First-principles data

* CaPtGe in P21/c, (001) surface, 13.9 Å film: HISS calculated band gap 0.00 eV
* cubic Gd1 Mn3 O12 V4 in No. 204: PBEsol+SOC (remark: doubtful) N(E) within ~0.4 eV of E_F 0.649 states/eV per atom, maximum spin magnetic moment on a single atom 6.602 Bohr magnetons, highest atom-resolved orbital moment m_L in absolute value 0.097 Bohr magnetons
* tetragonal Au2 Np1 Si2 in No. 139: r²SCAN N(E) within ~0.4 eV of E_F 0.663 states/eV per atom, near-E_F spin polarization 62.06 %, maximum spin magnetic moment on a single atom 3.794 Bohr magnetons
* tetragonal S1 Zr1 in No. 109: evGW0@r2SCAN (remark: doubtful) calculated largest spacing between adjacent energy levels near the Fermi level 0.229 eV, calculated energy gap between occupied and unoccupied states 0.229 eV [experimental value: S1 Zr1 (NaCl type, Fm-3m): band gap = 0 eV (a metal, no gap)]